Calculations on bis(cyclopentadienyl)dihydridomolybdenum adsorbed on a full inhibitor layer of (dimethylamino)trimethylsilane (bound by SiMe3(NMe2) + H* → SiC3H9* + C2H7N; 2.8 per nm²) on amorphous SiO2 with 4.1 OH/nm² (surface cell area 1.45 nm²) with rev-vdW-DF2//r2SCAN+rVV10 (remark: not checked against measurements; one patch of a glass that a learned potential made; the slab has a lower form) yield a non-dissociative adsorption energy (negative if bound) of -0.52 eV.